DFT results

We ran LAK on r2SCAN geometries on a Zn atom (bonded to 4 O; 2.97 Å from the defect) at interstitial H (charge -1; as H on metal; nearest metals Zn at 1.7 Å, In at 1.9 Å, Zn at 2.8 Å, Zn at 3.0 Å and Zn at 3.4 Å) in a-In-Zn-O (cation ratio In:Zn = 2:1) (remark: such values missed their lab check; a learned potential made the glass; usually not the lowest form at this charge; includes a lasting rearrangement of the glass) and found that its electric quadrupole interaction constant C_Q(⁶⁷Zn) is 21.9 MHz.
We ran LAK on r2SCAN geometries on a Zn atom (bonded to 3 O; to 4 O without the defect; 2.72 Å from the defect) at an O vacancy (charge +2; the missing O was bonded to 2 In and 2 Zn; nearest metals In at 2.3 Å, In at 2.6 Å, Zn at 2.7 Å, Zn at 3.0 Å and Zn at 3.1 Å) in amorphous In-Ga-Zn oxide (In:Ga:Zn = 2:1:3) (remark: such values missed their lab check; a learned potential made the glass) and found that its electric quadrupole interaction constant C_Q(⁶⁷Zn) is 51.1 MHz.